DFT results

crystal	symmetry	system	functional	remark	result
slab of Si(111) in which every first-layer atom is bonded to one OH	-	etch step (*Si)3Si(OH) + HF(g) + HF(g) → (*Si)2SiF(OH) + *SiH + HF(g) (HF breaking the Si-Si back bond, with a second HF as the proton's relay), simulation cell of 1.15 nm²	r²SCAN+rVV10	this method missed its lab check on barriers	E(TS) − E(adsorbed reactants) 2.03 eV; energy of the transition state with respect to the infinitely separated reactants 0.34 eV; reverse barrier from the adsorbed products 1.49 eV
Cl-terminated m-HfO2(-111) (9.2 Cl nm⁻²)	-	ligand transfer Cl* + CF3COOH → CF3COO* + HCl, which hands CF3COO to a top Hf atom (originally bonded to 4 O and 3 Cl), surface area of 1.31 nm² per cell	r²SCAN+rVV10	includes the strain of a crowded layer	transition-state Bader charge of the reacting Cl atom -0.58 e; transition-state Bader charge of the reacting H atom 0.51 e
monoclinic ZrO2	-	complex formed by strontium on the zirconium site and tantalum on the zirconium site (SrZr–TaZr), charge -2, spin 1/2, about C1 symmetry, nucleus: Ta with 7 O at 1.95 to 2.27 Å, part of the defect and with the most spin	DD-PBE0 on HSE06 geometries	-	Voronoi atomic spin population ρ 0.618 electrons
F occupying the oxygen site in amorphous 1:1:2 In-Ga-Zn oxide	-	O site originally coordinated by two Ga at 1.80 and 1.88 Å and one Zn at 1.96 Å	DD-PBE0	a learned potential made the glass; not checked against measurements; one site in one model	Fermi level, counted upwards from the conduction band minimum, at which the ion takes two electrons and parts into a neutral O vacancy and a distant ion (charge +1) -0.13 eV
clean In0.25Ga0.75N(10-10) surface	-	reaction Ga(CH3)3(g) → Ga(CH3)2* + CH3* (dissociative adsorption; Ga(CH3)2 goes to the N atom and CH3 to the Ga atom) at two bonded surface atoms (bare Ga and bare N), A = 1.39 nm² per surface cell	r²SCAN+rVV10	this method missed its lab check on barriers; a barrierless path may exist; one random arrangement of the alloy; the saddle may be that of another motion	surface reaction barrier from the adsorbed reactant, E_act 0.06 eV; E_TS − E(separated reactants) -1.78 eV; reverse activation energy 0.78 eV
the gas-phase protolysis SiHCl3 + CH3SH → SiHCl2SCH3 + HCl	-	-	transition-state theory with Eckart tunneling on PBE0-D3(BJ)//ωB97X-D3(BJ)	the same calculation in ωB97M-V missed its lab check on rates	log₁₀ of the rate coefficient in cm³ molecule⁻¹ s⁻¹ at 100 °C in the high-pressure limit -27.7; log₁₀ of the rate coefficient in cm³ molecule⁻¹ s⁻¹ at 200 °C in the high-pressure limit -24.9; log₁₀ of the rate coefficient in cm³ molecule⁻¹ s⁻¹ at 300 °C in the high-pressure limit -23.0; log₁₀ of the rate coefficient in cm³ molecule⁻¹ s⁻¹ at 400 °C in the high-pressure limit -21.6
BHCl/Rh(100)	-	-	optB88-vdW//rev-vdW-DF2	the same calculation in rev-vdW-DF2 missed its lab check; some starts fell apart, so it may be short-lived	ΔE_f (vs. BH3(g), HCl(g), H2(g)) -2.67 eV
Si dangling bond (backed by two Si and one O) with B in place of the Si near the interface of SiO2 on Si0.75Ge0.25(001) strained to Si	-	z = 0.8 Å into Si0.75Ge0.25, with z = 0 at interface 2	DFT-HSE06	one site in one model; shallow levels aren't counted	charge state stable throughout the band gap of Si0.75Ge0.25 0.00 e
HfO2/SiO2/Si(001)	-	Si atom (bonded to 3 O at 1.61 to 1.65 Å and 1 Si at 2.38 Å; 1.3 Å from the defect's centre; 1.7 Å into the amorphous SiO2 from the SiO2/HfO2 interface nearest the channel's upper face) at an O vacancy (charge 0; 1.6 Å into the amorphous SiO2 from the SiO2/HfO2 interface nearest the channel's upper face) in a stack	DFT-HSE06	one small model of the interface	q_IAO(Si) in the ground state 1.42 e
reaction Ir(EtCp)(CO)2* → Ir(EtCp)(CO)* + CO* on Ir(111) precovered with 5.6 NH per nm²	-	in-plane cell area 1.61 nm²	rev-vdW-DF2	the layer has a lower arrangement that the search missed; the barrier may be too high, as the path starts above the reactants' lowest state; the layer rearranges into a higher form than its reference, and a lower one may exist; the search may have missed a lower arrangement of the layer	stretched Ir-C bond length in the TS geometry (bond breaking) 3.01 angstrom; abs(ν_imag) at the TS, rigid slab 40 1/cm; Bader charge on the adsorbate in the transition state (net) -0.55 e; ΔZPE‡ (forward) -0.02 eV
aqueous oxidation of the Si-H bond of Si(OH)-H on an edge of a ten-atom cage cut from silicon and capped with H, as on a (100) face (a cluster model of silicon) by H2O2 with F⁻	-	multi-step oxidation pathway, 3 extra explicit waters, 1 mol L⁻¹ pre-associated etchant	ωB97M-V/SMD//B3LYP-D4	this method missed its lab check; the change with temperature is unreliable	ΔG‡(80 °C, largest rise from reactants or any earlier minimum) 103.7 kJ/mol; common logarithm of the transition-state theory (TST) rate per bond per second with 1 molar pre-associated etchant at 80 °C -2.5
4H-SiC	-	complex formed by arsenic on the silicon site and titanium on the silicon site (AsSi–TiSi), 4H polytype, charge 0, spin 1/2, on the hexagonal site of Si and the quasi-cubic site of Si, about Cs symmetry, nucleus: Si with 4 C at 1.85 to 1.91 Å, 2.96 Å from the atom with the most spin, mean of 2 alike	r²SCAN on HSE06 geometries	-	Voronoi atomic spin population ρ 0.008 electrons
wurtzite AlN	P63mc	Zr on Al's site, charge -1, spin 1, about C3v symmetry, nucleus: N with 3 Al at 1.83 to 1.86 Å and 1 Zr at 2.14 Å, 2.14 Å from the atom with the most spin, mean of 3 alike	r²SCAN on HSE06 geometries	in a test radical the isotropic part was over 25% off the all-electron value	¹⁴N isotropic hyperfine coupling constant 1.04 MHz; ¹⁴N dipolar HFCC A_dip (A∥ = A_iso + 2A_dip) 0.97 MHz
pristine Co(0001)	-	C atom (bonded to 2 H, C and Al; C-C 1.53 Å, C-Al 2.03 Å) of intact adsorbed AlEt3, 1.19 nm⁻² coverage	r²SCAN+rVV10	partly dissociated, with a bond stretched by over 18%; at best metastable, as a reacted form is lower	distance from C to its nearest bonded H neighbour 1.10 angstrom; largest bond length d(C–H) 1.11 angstrom; vertical offset Δz from the highest non-H atom of the pre-adsorption surface 2.6 angstrom
hexagonal La2O3	-	complex formed by hafnium on the lanthanum site and strontium on the lanthanum site (HfLa–SrLa), charge +1, spin 1/2, about C1 symmetry, nucleus: La with 7 O at 2.33 to 2.75 Å, 2.66 Å from the atom with the most spin	r²SCAN on HSE06 geometries	a lower, rearranged state exists; the isotropic part lacks core polarization	¹³⁹La Fermi contact hyperfine coupling 11.9 MHz; lanthanum-139 axial hyperfine parameter b (with A∥ = a + 2b) 18.3 MHz
gas-phase ligand exchange between BBr3 and SiH(CH3)3 to form BHBr2 and SiBr(CH3)3	-	-	ωB97X-D3(BJ)	-	entropy of reaction at 298 K and 1 bar 8.9 J/(mol K); change in zero-point energy on reaction 2.9 kJ/mol
alpha-Al2O3	R-3c	Hf on Al's site next to Y on Al's site, in its lowest form at each charge	DFT-r2SCAN	not checked against measurements	lowest principal value of the force dipole tensor at defect charge q = -1, Fermi level at the top of the valence band (positive when it dilates the crystal) 35.3 eV; intermediate principal value of the elastic dipole tensor (positive = expansive) for charge state -1, Fermi level at the VBM 45.6 eV; largest eigenvalue of the defect force-dipole tensor at charge -1, with the Fermi level at the valence band edge (positive when the defect expands the lattice) 56.9 eV
Ge_i in amorphous Ni60Nb40	-	relaxed from the largest voids, site-averaged	DFT-r2SCAN	not checked against measurements; a learned potential made the glass	dissolution energy relative to bulk Ge -0.29 eV; E_sol(TS) of the lowest-barrier hop, ref. bulk Ge 1.00 eV
substitutional Nb on an Hf site near the amorphous HfO2/amorphous SiO2 interface	-	layer: amorphous HfO2, distance from interface 2: 0.2 Å, bonded atoms: 7 O	DFT-HSE06	one site in one model; this method missed its lab check	isotropic 93Nb hyperfine splitting constant of the atom bearing the most spin density, in the -3 charge state -116.7 MHz
the reaction AlH(EtCp)* → AlH* + (EtCp)* on Al/Ru-terminated RuAl(110)	-	-	harmonic transition-state theory on rev-vdW-DF2	this method missed its lab check on barriers; an adsorbate's ring lies on the surface, and has nearly left its metal	lg(k_fwd/s⁻¹) at 200 °C 8.1; lg(k_fwd/s⁻¹) at 300 °C 9.2; lg(k_fwd/s⁻¹) at 400 °C 10.0
ZnO, layered hexagonal, buckling suppressed by constraint, La dopant on 4.17% and compensating V_cation on 2.08% of cation sites	-	zero external stress, random alloy modelled by one Zn45La2O48 SQS	DFT (LDA)	not checked against measurements	a-axis lattice parameter 3.392 angstrom; c-axis lattice constant 4.446 angstrom
single Pt_Si defect in the first atomic layer of Ti5Si3(0001) (Si/Ti termination)	-	-	RPBE on rescaled rev-vdW-DF2 geometries	the same calculation in rev-vdW-DF2 missed its lab check on pure metals	reaction energy ΔE for host + Pt(s) → Pt-substituted host + Si(s) 0.13 eV; segregation energy E_seg with respect to the same type of site at a depth of 5.1 Å (negative if this site is favoured) -0.29 eV
a 2-atom Mg cluster on bare β-Si3N4(0001)	-	unreacted with the surface	DFT-PBEsol	the same calculation in r2SCAN+rVV10 missed its lab check; the surface is metastable, as it has a lower form	energy of the non-flat (heaped or upright) geometry referenced to the flat-lying geometry 3.01 eV
Ga-Zn-O in the amorphous phase (Ga:Zn at. ratio 1:1)	-	O atom (neighbours Ga at 1.81 Å (which has 4 O), Ga at 1.82 Å (4 O), Zn at 2.03 Å (5 O)), defect-free, melt-quenched sample 5	LAK ΔSCF on r²SCAN geometries	not checked against measurements; a learned potential made the glass	O 1s core-level binding energy shift relative to the O average in the defect-free film 0.00 eV